First-principles data

- Sc4FeZn3 (110) surface (P4/mmm, no. 123), 9.1 Å thick film: HSE06 vacuum work function 3.8 eV
- V6RhPd (Pm-3, no. 200), neutral Rh monovacancy (v_Rh), supercell size: 32 atoms, reference: pure elements: PET-OMat-S (machine-learned potential) ΔEf 3.9 eV
- ordered HgS0.25Se0.75 (Amm2, no. 38): PBEsol volume per atom 28 Å³ per atom
- PtSi2 (Fm-3m, no. 225), substitutional Al impurity at the Pt site (Al_Pt), 1/16 substitution: PET-OMat-S (machine-learned potential) substitution energy E_sub 2.6 eV
- Zr6IrSn2 (P-62m, no. 189), substitutional Bi impurity at the Sn site (Bi_Sn), 1/6 substitution: PBEsol density of states N(E) averaged over approximately EF ± 0.4 eV 0.973 states/eV per atom
- MnFe5Co2 (010) surface (Cmm2, no. 35), 7.9 Å thick film: PBEsol (remark: doubtful) surface energy σ 2.8 J/m²
- Pd8Zn2Sb (110) surface (C2/m, no. 12), 11.6 Å thick film: PBEsol vacuum work function 4.7 eV
- Cu2CdSnSSe3 (Cm, no. 8), substitutional Cl impurity at the Se site (Cl_Se) (site 2 of 2), 1/12 substitution: r2SCAN computed largest energy gap near the Fermi level 0.437 eV, computed E_LUMO − E_HOMO 0.069 eV
- Fe2C, (010) film, about 10 Å thick, with Ni for the outermost Fe: HSE06 net magnetization 1.3 Bohr magnetons per atom
- Cu2TiTe3, 2D sheet: PBEsol density of states N(E) averaged over approximately EF ± 0.4 eV 0.345 states/eV per atom
- stannite-type Cu2HgSiTe4, substitutional As impurity at the Te site (As_Te), 1/16 substitution: PET-OMat-S (machine-learned potential) substitution energy E_sub 0.4 eV
- In2Ga3As3Sb2 (I-4m2, no. 119): HSE06 computed largest energy gap near the Fermi level 0.431 eV, computed E_LUMO − E_HOMO 0.431 eV
- Rh3AuZn4 (Pmmm, no. 47), substitutional Cd impurity at the Au site (Cd_Au), 1/4 substitution: r2SCAN+rVV10 substitution energy E_sub 0.5 eV
- Co2PtNi2 (110) surface (I4/mmm, no. 139), 7.3 Å thick film: r2SCAN+rVV10 net magnetization 1.1 Bohr magnetons per atom
- Ni3Cu3Al2 (P3m1, no. 156): MS-PBEl (remark: doubtful: it includes the strain energy of another functional's geometry) formation energy -0.1 eV atom⁻¹
- Y2Pd5Ag (I4/mmm, no. 139), neutral Y-on-Pd antisite defect (Y_Pd) (next to 8 Pd and 4 Y), periodic cell with 32 atoms: HSE06 density of states N(E) averaged over approximately EF ± 0.4 eV 0.236 states/eV per atom
- Y4RuCu3 (P4/mmm, no. 123): PBEsol formation energy -0.3 eV atom⁻¹
- Rh2Cu5 (001) surface (C2/c, no. 15), 10.0 Å thick film: LDA density of states N(E) averaged over approximately EF ± 0.2 eV 1.077 states/eV per atom
- Sc4Pd2AuAg (R-3m, no. 166), neutral Pd-on-Au antisite defect (Pd_Au), periodic cell with 32 atoms: r2SCAN average nearest-neighbor outward relaxation at the defect site -0.026 angstrom, maximum atomic displacement in the host lattice 0.027 angstrom
- Hg2Zn2SeTe3 (P-4m2, no. 115), substitutional As impurity at the Te site (As_Te) (next to 2 Hg and 2 Zn), 1/12 substitution: r2SCAN a 4.349 angstrom, c-axis lattice parameter 12.57 angstrom, average distance from the dopant site to its 4 nearest neighbors 2.488 angstrom, change in cell volume per atom -1.771 %
- ordered ScTe0.5Se0.5 (P-6m2, no. 187), neutral Sc monovacancy (V_Sc), periodic cell with 36 atoms: PBEsol density of states N(E) averaged over approximately EF ± 0.4 eV 0.694 states/eV per atom
- Ag4Hg2Sn2S5ClSe2 (P1, no. 1), close dopant pair: HSE06 (remark: doubtful: it includes the strain energy of another functional's geometry) binding energy Eb of the defect pair (negative for attraction) -1.474 eV
- Pd3AuBi2Sb6 (R-3): r2SCAN+SOC density of states N(E) averaged over approximately EF ± 0.4 eV 0.387 states/eV per atom
- Ca2ScOsO6 (P21/c): r2SCAN (remark: not the ground state) maximum local spin moment 1.613 μ_B
- MgOsO4 (Cmmm, no. 65): SevenNet-0+D3(BJ) (machine-learned potential) G_VRH 59.58 GPa, Young's modulus E in the Hill approximation 155.9 GPa, Poisson's ratio (Voigt–Reuss–Hill average) 0.308, longitudinal sound velocity vl (polycrystalline) 5.530 km/s, transverse wave speed cT in a polycrystalline solid 2.912 km/s, Debye temperature from elastic wave velocities 436.3 K
- Nb3As2P (010) surface (Imm2, no. 44), 10.2 Å thick film: HSE06 vacuum work function 4.7 eV
- ordered Zr3Mo1.5W0.5 (Amm2, no. 38): PET-MAD-S 1.6 (machine-learned potential) transverse wave speed cT in a polycrystalline solid 1.105 km/s, Debye temperature from elastic wave velocities 138.2 K
- Ge6SnSe8, neutral Sn-on-Se antisite defect (Sn_Se) (next to 2 Ge and 1 Sn) in a sheet, supercell size: 30 atoms, reference: pure elements: GAM (remark: doubtful: it includes the strain energy of another functional's geometry) ΔEf 0.8 eV
- Ca2SnGeSe4 (P2/m, no. 10), neutral Se monovacancy (V_Se) (next to 3 Ca, 1 Ge and 2 Sn), supercell size: 32 atoms, reference: pure elements: r2SCAN+rVV10 (remark: doubtful: it includes the strain energy of another functional's geometry) ΔEf 3.0 eV
- CsAuTe2Se (C2/c, no. 15): EV93 CBM effective mass 0.96 m₀
- rhombohedral BiFeO3 (R3c), Ga substituting for Fe, 1 in 8: PBEsol+DMFT largest long-lived d-shell local moment in the paramagnetic state 4.693 μ_B, largest unscreened (instantaneous) d-shell local moment 4.721 μ_B
- Ti2CrCN2 (Immm, no. 71): MACE-MPA-0 (machine-learned potential) volume per atom 9 Å³ per atom